DFT results

According to HSE06 hybrid DFT, substitutional Ag on the C site in 3C-SiC (F-43m, #216) (net charge +3 e) (remark: from a small supercell, whose images affect the defect strongly) has an interatomic separation r(Ag-Si) for the 4 Si atoms closest to Ag of 2.31 Å and a radial force constant k_r between Ag and each of its 4 nearest Si neighbours of 10.5 eV/Å².